[optB88-vdW//r2SCAN+rVV10] clean W(110), reaction HfCp(NMe2)3 → Hf(C5H5)(NMe2)2* + NMe2* (HfCp(NMe2)3 = (cyclopentadienyl)tris(dimethylamido)hafnium) at a full inhibitor layer of benzaldehyde (bound by benzaldehyde → C7H5O* + ½ H2; 2.0 per nm²), 1.48 nm² cell (remark: not checked against measurements; from a constrained structure, not a true saddle; the inhibitors move aside, over an unknown barrier): transition-state level, with the zero of energy at the separated reactants = 2.18 eV, ETS − EIS, with the adsorbed state as initial state (IS) = 3.20 eV, increase in TS energy caused by the inhibitor, relative to the uninhibited surface, each at its best site = 4.42 eV